Task: estimate the PBEsol on HSE06 geometries result for the complex formed by Ti incorporated on the Hf sublattice and F incorporated on the O sublattice in o-hafnium oxide (space group Pca21) (charge 0, spin 1/2, on the O site with 3 Hf at a mean 2.10 Å, about C1 symmetry, nucleus: Hf with 7 O at 2.04 to 2.24 Å, 3.9 Å from the atom with the most spin) (remark: hardly checked against measurements for such a metal; the electron may be partly the host's own; the isotropic part lacks core polarization).
Answer: A_iso(¹⁷⁷Hf) 5.45 MHz and axial part (A∥ − A_iso)/2 of the ¹⁷⁷Hf hyperfine tensor 0.36 MHz